Simulation summary

| crystal | symmetry | system | method | remark | Marcus-theory energy barrier to electron capture, initial charge +3 [eV] | E_b (Marcus), hole capture, q = +2 [eV] |
|---|---|---|---|---|---|---|
| wurtzite GaN | P63mc | Si on Ga's site next to a vacancy of N, net spin 1 μB at charge +3 and 0 μB at charge +2, in a metastable form at charge +2 | r2SCAN | one charge is never the lowest (negative U); the pair isn't bound at some charges; one charge would lose its carrier to a band; from an extrapolated curve; such barriers missed their lab check, and real ones can be far lower | 0.80 | 0.28 |